Calculated properties

* Ir3PtCu4 (space group P4/mmm): DFT-r2SCAN electronic DOS in a window of about ±0.2 eV centered on the Fermi energy 1.328 states/eV per atom
* MnIn (space group P6/mmm), under uniaxial strain of -1% in the [11-20] direction: DFT-PBEsol lowest optical-branch frequency at the BZ center (negative for an imaginary mode) 31.78 cm-1
* TiSnS2Se2 (space group Pm), at 6 GPa: rVV10 volume 21 Å^3/atom
* Ti5Te (space group Cmmm), pressure: 8 GPa: DFT-PBEsol a-axis length 4.262 Å, lattice parameter b 12.57 Å, lattice constant c 3.597 Å, theoretical density 6.325 g cm⁻³, average distance from each atom to its closest neighbor 2.714 Å, shortest Ti–neighbor distance in the first coordination shell 2.685 Å
* In4P3Sb (space group Amm2): DFT-HSE06 theoretical Eg (direct) 0.320 eV
* Ga2In2BN5 (space group Imm2): DFT-r2SCAN hole effective mass (harmonic mean over directions) 0.314 m₀
* Ga4TeSeS2 (space group Cm), +2% equibiaxial strain in (100): PET-OMAD-S+D3(BJ) (machine-learned potential) volume 24 Å^3/atom
* Cu3Sn (space group I4/mmm), on the lattice of Cu3Ge: DFT (LDA) electronic DOS in a window of about ±0.2 eV centered on the Fermi energy 0.195 states/eV per atom, Fermi-surface average of vF 11.00 10⁵ m/s
* VCo3Si4 (space group R3): PET-OMat-S (machine-learned potential) lowest optical-branch frequency at the BZ center (negative for an imaginary mode) 149.7 cm-1
* CaLa2GeN (space group P4/mmm): PET-MAD-S 1.6 (machine-learned potential) GH 43.34 GPa, polycrystalline Young's modulus (Hill) 108.8 GPa, stiffness matrix element C11 144.9 GPa, stiffness matrix element C12 39.82 GPa, stiffness matrix element C13 42.80 GPa, stiffness matrix element C33 129.0 GPa
* Ga2AsPS6Se2 (space group P1): WC electron effective mass m* 0.94 m₀
* V4SnB2Se (space group P-6m2): DFT-PBEsol volume 13 Å^3/atom
* I4Br3F (space group Imm2): PBEsol+D3 (remark: doubtful: it relaxed to a cell whose proportions differ from the given one's by over 8%) formation enthalpy -0.9 eV/atom
* Ta6MoRh (space group Cmmm), at the lattice parameters of V6MoRh: HISS theoretical band gap 0.0 eV
* Ru2Pd4NiPtGe4 (space group I-42m): SevenNet-l3i5 (machine-learned potential) GH 24.58 GPa, polycrystalline Young's modulus (Hill) 70.20 GPa, max. Γ phonon freq. (computed cell) 280.7 cm-1, isotropic Poisson ratio (VRH) 0.428, longitudinal wave speed cL in a polycrystal 4.293 km s⁻¹, polycrystalline transverse sound velocity 1.526 km s⁻¹
* Mg2OsRuO8 (space group P2): HSE03 volume 11 Å^3/atom
* Zr4Si2CN (space group P-3m1), at the lattice parameters of Ti4Si2CN: DFT-HSE06 (remark: without LO-TO splitting) ω_max(Γ) 744 cm-1
* RhPdZnAl (space group P4mm), pressure: 12 GPa: N12 volume 13 Å^3/atom
* HfSSe (space group P3m1), pressure: 8 GPa: rVV10 volume 21 Å^3/atom
* Cu3Co (space group Pmmm): SevenNet-0 (machine-learned potential) formation enthalpy 0.1 eV/atom
* Tl6MoO12 (space group R-3): DFT-PBEsol volume 14 Å^3/atom
* Al2In2PAsSb2 (space group Cm), under uniaxial strain of -0.5% in the [100] direction: DFT-HSE06 longest In–X distance (X = first-shell neighbor) 2.807 Å, average lateral strain 0.117 %
* V5Ga (space group Cmmm): SOGGA theoretical band gap 0.0 eV
* Ti2Ni3Al (space group P4/mmm), at the lattice parameters of Ti2Ru3Al: PBEsol+SOC electronic DOS in a window of about ±0.2 eV centered on the Fermi energy 1.143 states/eV per atom